DFT results

[vdW-DF-cx] Na3SbS4 in I-43m: calculated bandgap = 1.8 eV
[CHGNet 0.3.0 (machine-learned potential)] W2MoSi6 in C222, +2% biaxial strain in the (001) plane: lowest ω_opt(Γ) (< 0 if imaginary) = 39.57 1/cm
[PBE+D3(BJ)] VSn2Se6 in P-3m1, trigonal: ΔEf = -0.4 eV atom⁻¹
[PBEsol] Cu4In3GaO8 in P2/m, monoclinic, +1% uniaxial strain along [100]: volume = 13 Å³ per atom
[PBE] Li8HfO6 in R-3 (remark: without LO-TO splitting): maximum zone-center phonon frequency (no LO-TO splitting) = 663 1/cm
[r2SCAN] ordered W0.5Mo0.5O3 in P21, monoclinic, -3% biaxial strain in the (001) plane, other dimensions held (remark: doubtful): conduction-band effective mass = 0.60 mₑ
[PBEsol] GeBiSbSe4 in I-4m2, tetragonal: lattice constant a = 5.713 Å, unit cell dimension c = 11.17 Å, ρ_calc = 6.551 g/cm3, ⟨dNN⟩ = 2.810 Å, distance from germanium to the closest atom in its first coordination shell = 2.755 Å, distance from Ge to its farthest first-shell neighbor = 2.859 Å
[optB86b-vdW] SnHg3Se2Te2 in Pm, monoclinic: density of states within about 0.2 eV of the Fermi energy = 0.445 states/eV per atom
[MACE-MPA-0 (machine-learned potential)] WMoPtSi3 in Amm2, orthorhombic: ΔEf = -0.2 eV atom⁻¹
[AM05] Fe2Co3Ag3 in P4mm: density of states within about 0.2 eV of the Fermi energy = 0.819 states/eV per atom, maximum site-projected spin moment = 2.941 μB
[rev-vdW-DF2] Ge4S2SeTe in Pm, monoclinic, +2% biaxial strain in the (001) plane: lattice constant a = 4.539 Å, unit cell dimension b = 3.943 Å, unit cell dimension c = 10.84 Å, ρ_calc = 4.806 g/cm3, ⟨dNN⟩ = 2.513 Å, distance from germanium to the closest atom in its first coordination shell = 2.410 Å
[r2SCAN] WMoRu5Ir in Amm2, orthorhombic, +2.4% shear strain between [100] and [001]: ⟨dNN⟩ = 2.655 Å, distance from tungsten to the closest atom in its first coordination shell = 2.666 Å, distance from W to its farthest first-shell neighbor = 2.764 Å
[PBE] InGa7PAs7 in Cm, monoclinic, +2% biaxial strain in the (001) plane: calculated bandgap = 0.0 eV
[PET-MAD-S 1.6 (machine-learned potential)] PbSrSn2Se6 in Imm2, orthorhombic (remark: without LO-TO splitting): maximum zone-center phonon frequency (no LO-TO splitting) = 199 1/cm
[PBE+D3(BJ)] As2Te3 in C2/m, monoclinic: lowest ω_opt(Γ) (< 0 if imaginary) = 47.30 1/cm
[PBEsol] BaCo2As2 in I4/mmm: volume = 19 Å³ per atom